Simulation summary

r2SCAN meta-GGA run on gallium phosphide, O at the P position (O_P), charge -1, atom: Ga with 1 O at 2.07 Å, 2 P at 2.47 Å and 1 Ga at 2.65 Å, 2.1 Å from the defect finished: QTAIM atomic charge of Ga in the ground state = 0.83 e, defect-induced change in the Bader charge on gallium = 0.03 e
CCSD(T)//ωB97X-D3(BJ) run on gas-phase dissociative ionization e⁻ + ZrMe4 → ZrMe3⁺ + CH3 + 2 e⁻ (remark: not checked against measurements) finished: thermochemical threshold E_th(0 K) = 9.55 eV